crystal, case, theory, remark, impurity segregation energy with respect to the substitutional position in bulk Mo (negative = attractive) [eV]
Sn at the [11̄0] Σ11 (113) symmetric tilt grain boundary in bcc Mo, "solute on the Mo site 3.1 Å away from the interface plane, boundary area of 0.99 nm² per solute atom", DFT (r2SCAN), this method missed its lab check, -0.53